Computed values

Task: estimate the r²SCAN result for an N vacancy in the near-interface region of Si3N4 on polar-face Al0.25Ga0.75N (1.2 Å into the amorphous Si3N4 from interface 1, the metal face, (0001), of Al0.25Ga0.75N against Si3N4, at a site bonded to 1 Ga + 2 Si) (remark: one site in one model; the glass itself may hold the carrier; the same calculation in HSE06 missed its lab check).
Answer: defect transition level (+1/0) above E_V of Al0.25Ga0.75N 2.34 eV and defect transition level (0/-1) above E_V of Al0.25Ga0.75N 2.56 eV

Task: estimate the HISS result for interstitial H near the interface of Al2O3 on Al0.25Ga0.75N(0001) (1.2 Å into the amorphous Al2O3 from interface 1, the Ga face, (0001), of Al0.25Ga0.75N against Al2O3, bonded to 1 O at charge +1, bonded to 1 Al at charge -1) (remark: one site in one model; a metastable level in HSE06; the H stays a proton, with its electrons on the stack's own atoms; the same calculation in HSE06 missed its lab check).
Answer: defect transition level (+1/0) above E_V of Al0.25Ga0.75N 4.40 eV